r²SCAN with spin-orbit coupling gives Al6Hg3Ge2SiAs12 (I222, orthorhombic) a share of Rashba's pattern in the conduction edge's spins in r2SCAN of 0.00 %, a share of the conduction edge's spins on one axis in r2SCAN of 52 %, an overall share of the conduction edge's spins on one axis in r2SCAN of 52 % and a valley splitting of the valence edge in r2SCAN of 0.000 meV.

r²SCAN with spin-orbit coupling gives W2Te2SeS (P21/c) a share of Rashba's pattern in the conduction edge's spins in r2SCAN of 0.00 % and a valley splitting of the valence edge in r2SCAN of 0.000 meV.

r²SCAN with spin-orbit coupling gives W3TeSe5 (P-62m, hexagonal) a share of Rashba's pattern in the conduction edge's spins in r2SCAN of 0.00 % and a valley splitting of the valence edge in r2SCAN of 0.000 meV.

r²SCAN with spin-orbit coupling predicts that Sc5PtBi5PbSr12O36 (P1, triclinic) has a share of Rashba's pattern in the conduction edge's spins in r2SCAN of 0.00 % and a valley splitting of the valence edge in r2SCAN of 0.000 meV.